Simulation summary

DFT-r2SCAN predicts that HfInSe in P4/nmm has a cell volume per atom of 21.4 A^3/atom. HSEsol predicts that BaInZn2Ge in Imm2 has a computed VBM–CBM gap of 0.00 eV. DFT (LDA) gives Rb2VCl3F in Immm (remark: not the ground state; doubtful: it includes the strain energy of another functional's geometry) an enthalpy of formation of -2.04 eV atom⁻¹. DFT-r2SCAN predicts that Cd5S2SeTe2 in R3m has a lowest Γ-point phonon frequency excluding acoustic modes (imaginary reported as negative) of 22.23 1/cm. DFT-PBEsol predicts that Sc3Sb2 in R-3m has a lowest Γ-point phonon frequency excluding acoustic modes (imaginary reported as negative) of 50.76 1/cm. PET-OMat-S (machine-learned potential) predicts that InAl3As2P2 in P3m1 has a lowest Γ-point phonon frequency excluding acoustic modes (imaginary reported as negative) of 51.05 1/cm. DFT-HSE06 predicts that MgCd4S2Se3 in R3m has a CBM effective mass of 0.15 m_0. DFT-HSE06 gives Y6C3SeS2 in C2/m a computed VBM–CBM gap of 0.43 eV. DFT-r2SCAN gives In2Al5As4Sb3 in R3m a density ρ of 4.502 g cm⁻³, a mean nearest-neighbor separation of 2.536 angstrom, a unit cell dimension a of 4.245 angstrom, a c of 73.02 angstrom and a ⟨d_NN⟩ (In site, 4-fold coordination) of 2.709 angstrom. HSEsol gives TaS in P63/mmc a lowest Γ-point phonon frequency excluding acoustic modes (imaginary reported as negative) of 110.3 1/cm. PET-OMat-S (machine-learned potential) gives Ti6Ga2N in P-3m1 a lowest Γ-point phonon frequency excluding acoustic modes (imaginary reported as negative) of 129.7 1/cm. HISS predicts that Y2TiNbGe2 in P-4m2 has a N(E) within ~0.2 eV of E_F of 0.270 states/eV per atom, a spin polarization near the Fermi level of 80.71 % and a largest atomic spin magnetic moment of 0.500 μB. SevenNet-l3i5 (machine-learned potential) gives Ba2ZrTiN4 in P4mm an enthalpy of formation of -1.31 eV atom⁻¹. PBE0 predicts that Sb2O2S in Pnnm has a computed VBM–CBM gap of 1.81 eV. DFT-HSE06 predicts that Ge5Si in I-4m2 (+1.6% biaxial strain in the (001) plane) has a unit cell dimension a of 4.043 angstrom, a c of 16.72 angstrom, a density ρ of 4.755 g cm⁻³, a mean nearest-neighbor separation of 2.448 angstrom, a distance from germanium to the closest atom in its first coordination shell of 2.431 angstrom and a longest Ge–X distance (X = first-shell neighbor) of 2.469 angstrom. rVV10 gives Sc2BrCl5 in P1 (remark: doubtful) a CBM effective mass of 3.09 m_0.